First-principles data

Crystal  Symmetry  Case  Theory  Remark  Result
aqueous cleavage of the Si-N bond of Si(OSi(OH)3)(OH)2-NHSiH3 (a cluster model of nitride with silica on it) by HF with H3PO4  -  explicit solvation by 3 extra waters, 1 molar etchant in preassociated form, associative channel  ωB97M-V/C-PCM//B3LYP-D4  this method missed its lab check; ωB97M-V's Si-N barriers are far below those from measured etch rates  Gibbs energy barrier at 25 °C (largest rise from the reactants or any minimum reached first) 26.4 kJ/mol; log10 of the Eyring rate per bond in s⁻¹ (25 °C, 1 mol/L of preassociated etchant) 8.2
the gas-phase protolysis MoH2Cp2 + HBr → MoHCp2Br + H2  -  -  transition-state theory with Eckart tunneling on ωB97M-V//ωB97X-D3(BJ)  this method missed its lab check on rates  log10 of the reaction probability per collision (100 °C, high-pressure limit) -15.3; log10 of the reaction probability per collision (200 °C, high-pressure limit) -12.8; log10 of the reaction probability per collision (300 °C, high-pressure limit) -11.1; log10 of the reaction probability per collision (400 °C, high-pressure limit) -10.0
gas-phase oxidative-addition pathway from IrH(PF3)3 + SiH2Cl2 to IrH(SiH2Cl)Cl(PF3)3  -  -  ωB97M-V//ωB97X-D3(BJ)  this method missed its lab check on activation energies  activation enthalpy at 298 K (from separated reactants, singlet path) 12.0 kJ/mol
Ru(0001), with a full layer of H in fcc hollows  -  Ru atom (in a molecule with no bond to the surface; bonded to 10 C) of intact adsorbed Ru(EtCp)2, coverage 0.99 per nm²  r2SCAN ΔSCF on r2SCAN+rVV10 geometries  not checked against measurements; less sure for a transition metal in a compound  initial-state part of the Ru 3d5/2 shift (relative to Ru bonded to 10 C in gaseous Ru(EtCp)2, after adding the adsorbate-free surface's work function) 0.58 eV
cubic magnesium oxide  Fm-3m  B-vacancy pair (B_Mg–V_Mg), q = 0, S = 1/2, approximate Cs symmetry  PBEsol on HSE06 geometries  HSE06, which gave the structure, may spread the hole too far  net spin on all the B atoms 0.00 electrons; net spin on all the Mg atoms -0.01 electrons; net spin on all the O atoms 1.01 electrons
gaseous PMe2(OiPr)  -  name: isopropoxydimethylphosphine  binary-encounter-Bethe (BEB) theory on G0W0 levels//ωB97X-D3(BJ)  not checked against measurements  total electron-impact ionization cross section at 10 eV 0.280 Å²; total electron-impact ionization cross section at 12 eV 0.901 Å²; total electron-impact ionization cross section at 15 eV 2.74 Å²; total electron-impact ionization cross section at 20 eV 7.41 Å²; total electron-impact ionization cross section at 30 eV 14.2 Å²; total electron-impact ionization cross section at 50 eV 19.6 Å²
arsenic vacancy near the interface between Al2O3 and In-terminated InAs(001)  -  5.1 Å from interface 1 toward the InAs bulk, top cation-terminated (001) InAs/Al2O3 boundary, bonds to 4 In  HSE06  one site in one model; one charge is only metastable; the defect moves or rebonds away from this site; this method missed its lab check; includes rebonding  vertical level above valence band of InAs (charge -2 to -3) 1.34 eV; relaxation energy after the vertical transition (charge -2 to -3) 0.29 eV; vertical level above valence band of InAs (charge -3 to -2) 0.80 eV; relaxation energy after the vertical transition (charge -3 to -2) 0.25 eV; mass-weighted displacement ΔQ between the charge states (-2/-3) 20.7 amu^½ Å
copper  Fm-3m  ordered As-for-Cu substitution (1 per 16 Cu sites), charge-neutral Cu15As supercell (Im-3m) under uniaxial tensile stress along [110]  r2SCAN  -  transverse strain (along [001], at 10% tensile strain) -10.0 %
hydrogen-covered InN(000-1)  -  reaction H* + H* → H2(g) (recombinative desorption) at two neighbouring top atoms (N-H and N-H), three out of four top-layer atoms carry H, 1.30 nm² simulation cell  r2SCAN+rVV10  -  zero-point correction to the activation barrier -0.36 eV; zero-point correction to the reaction energy (to the separated products) -0.36 eV
β-Si3N4(0001) slab covered with 6.0 F/nm² and 6.0 NH/nm²  -  etch step (*N)2SiF2 + HF(g) + HF(g) → (*N)SiF3 + *NH + HF(g) (HF breaking the Si-N back bond, with a second HF as the proton's relay; once the site has reacted with 1 HF; the site also has a dative bond to *NH2), 1.50 nm² supercell  HSE06-D3(BJ)//r2SCAN+rVV10 with a ωB97M-V cluster correction  not checked against measurements; other bonds change too  reaction energy (from the separated reactants to the separated products) -1.49 eV; reaction energy (from the separated reactants to the adsorbed products, before desorption) -1.82 eV; desorption energy of the gaseous product 0.32 eV
aqueous equilibrium [Pd(SO4)(H2O)3] + SO4²⁻ ⇌ [Pd(SO4)2(H2O)2]²⁻ + H2O  -  ligand, in any protonation state: sulfate  ωB97M-V/SMD//B3LYP-D4 with 12 explicit outer waters  this method missed its lab check; the method's mean absolute error on like measurements is 2.5 log units  log10 of the binding constant at 25 °C -2.8; standard Gibbs energy of reaction at 25 °C 16.2 kJ/mol
orthorhombic dinickel silicide  Pnma  Os at the Ni position, lowest-energy inequivalent site  optB86b-vdW on r2SCAN geometries  not checked against measurements  solution energy (against bulk Os and bulk Ni) 0.75 eV